Computed values

We ran PET-MAD-S 1.6 (machine-learned potential) on a (100)-oriented surface of AlLaZn (space group Imm2) (t_film = 9.2 Å) and found that its surface energy is 1.18 J/m2. We ran HSEsol on a (110)-oriented surface of GaPtV (space group I4mm) (t_film = 5.9 Å) (remark: doubtful: it includes the strain energy of another functional's geometry) and found that its surface energy is 2.10 J/m2. We ran r2SCAN+D4 on the (010) surface of Ga2AlB2P5 (space group Cm) (7.1 Å film) and found that its surface energy is 1.10 J/m2. When a (100)-oriented surface of Ge₂Zn₂Zr (space group Cmcm) (t_film = 7.6 Å) is calculated with SG4 (remark: doubtful: it includes the strain energy of another functional's geometry), the surface energy is 1.47 J/m2. When a (100)-oriented surface of GeSe₅Sn₄ (space group I4) (t_film = 13.9 Å) is calculated with hybrid DFT (HSE06) (remark: doubtful: it includes the strain energy of another functional's geometry), the surface energy is 0.17 J/m2. We ran hybrid DFT (HSE06) on a (001)-oriented surface of BiScZr (space group P4/nmm) (t_film = 7.9 Å) (remark: doubtful: it includes the strain energy of another functional's geometry) and found that its surface energy is 0.69 J/m2. We ran DFT (LDA) on the (110) surface of TiMoN (space group I41md) (4.4 Å film) (remark: doubtful: it includes the strain energy of another functional's geometry) and found that its surface energy is 3.08 J/m2. When a (100)-oriented surface of Ba₂Bi₂SY₂ (space group I4/mmm) (t_film = 12.9 Å) is calculated with DFT (r2SCAN), the surface energy is 0.59 J/m2. We ran MACE-MPA-0 (machine-learned potential) on a (001)-oriented surface of CaP₂Pd₄ (space group P4₂/mnm) (t_film = 5.5 Å) and found that its surface energy is 1.06 J/m2. We ran DFT (PBEsol) on a (112̄0)-oriented surface of BaF₂Sr (space group R3̄m) (t_film = 11.0 Å) and found that its surface energy is 0.39 J/m2. We ran HISS on a (100)-oriented surface of FeIr₂Pt (space group I4̄m2) (t_film = 7.6 Å) (remark: doubtful: it includes the strain energy of another functional's geometry) and found that its surface energy is 2.67 J/m2. When a (110)-oriented surface of Al₃AuY₄ (space group P4/mmm) (t_film = 5.0 Å) is calculated with PET-MAD-S 1.6 (machine-learned potential), the surface energy is 1.15 J/m2. When the (010) surface of Mg2ZrO4 (space group C2/m) (6.6 Å film) is calculated with rigid-ion Morse (force field), the surface energy is 1.81 J/m2. We ran hybrid DFT (HSE06) on a (100)-oriented surface of CrEuO₃ (space group Pnma) (t_film = 8.1 Å) (remark: not the ground state; doubtful: it includes the strain energy of another functional's geometry) and found that its surface energy is 1.48 J/m2. We ran MACE-MPA-0 (machine-learned potential) on a (112̄0)-oriented surface of MoNNb (space group P3m1) (t_film = 4.6 Å) and found that its surface energy is 2.09 J/m2. When the (100) surface of PtNi2Cu5 (space group I4/mmm) (7.2 Å film) is calculated with DFT (LDA) (remark: doubtful: it includes the strain energy of another functional's geometry), the surface energy is 2.55 J/m2.